First-principles data

compound	case	functional	result
the reactant complex of the gas-phase protolysis Al(CH3O)2(CH3) + CH3OH → Al(CH3O)3 + CH4	singlet	ωB97X-D3(BJ)	H-C distance (bond that the reaction forms) 3.69 Å; H-C Mayer bond order (bond that the reaction forms) 0.00
intermediate of the gas-phase silylation Rh(EtCp)(cod) + SiH4 → Rh(SiH3)(cod) + EtCpH	singlet, whose only reacting bonds are the old Rh-C and the new Rh-Si; EtCpH: 1-ethylcyclopentadiene, cod: 1,5-cyclooctadiene	ωB97X-D3(BJ)	H-C distance (bond that the reaction forms) 2.85 Å; H-C Mayer bond order (bond that the reaction forms) 0.05
the reactant complex of the gas-phase protolysis Hf(N(CH3)2)3Cp + CH3OH → Hf(N(CH3)2)3(CH3O) + CpH	singlet	ωB97X-D3(BJ)	H-C distance (bond that the reaction forms) 3.02 Å; H-C Mayer bond order (bond that the reaction forms) 0.00
TS for the gas-phase reaction AlH(CH3)2 + CH3CH(CH3)OH → AlH(CH3CH(CH3)O)(CH3) + CH4, a protolysis	singlet-state reaction	ωB97X-D3(BJ)	H-C distance (forming bond) 1.47 Å; H-C Mayer bond order (forming bond) 0.39